We ran r²SCAN+rVV10 on Y3Pd4Ga7 in C2/m (non-spin-polarized) and found that its formation energy is -0.81 eV atom⁻¹. When Li2Sr2HfSe5 in C2/m is calculated with r2SCAN, the ρ is 5.17 g cm⁻³, the energy relative to the most stable decomposition products is 38 meV per atom and the crystal binding energy relative to isolated atoms is 4.40 eV atom⁻¹. When Na2SnTeO6 in P2_1/c is calculated with HSE06, the magnetic moment is 0.00 μB/atom. When the (11-20) face of Er3CuAl3Si2 in P-62m is calculated with r2SCAN, the surface energy per unit area is 1.40 J/m^2.